hexagonal Co$_{3}$Be$_{3}$SiB$_{2}$ [P-62m, hexagonal] by GGA-PBEsol -> atomic volume 8.6 Å3/atom
tetragonal Fe$_{2}$TeO$_{6}$ [P4$_{2}$/mnm, tetragonal] by r²SCAN+U -> ρ 5.72 g/cm^3, energy relative to competing phases -97 meV atom⁻¹
tetragonal MoTc$_{2}$Si [P4$_{2}$/mmc, tetragonal], (110)-oriented surface by r²SCAN -> E$_{surf}$ 2.38 J/m2
Cs2AgTaTe4 [P-1] by r²SCAN+rVV10 -> atomic volume 39.5 Å3/atom